crystal & case & theory & remark & adsorption energy (negative if bound) [eV] \\
\hline
C2H4 adsorbed on α-cristobalite SiO2(101) with 4.9 single silanols per nm² & coverage 0.61 per nm², intact & RPBE-D3//r²SCAN+rVV10 & the same calculation in r2SCAN+rVV10 missed its lab check & -0.33 \\
N$_2$/Si(100)-(2×1) with OH and H on opposite ends of each dimer and every OH on the same side of the row & molecular adsorption, coverage 0.85 nm⁻² & RPBE-D3//r²SCAN+rVV10 & not checked against measurements & -0.13 \\
AlCl3 adsorbed on hydroxylated monoclinic HfO2(001), with 7.6 bridging OH per nm² & coverage 0.95 per nm², intact & ωB97M-V//r²SCAN+rVV10 & not checked against measurements; counts from the monomer, though the vapour can be largely dimers; at best metastable, as a reacted form is lower in r2SCAN+rVV10 & -2.87 \\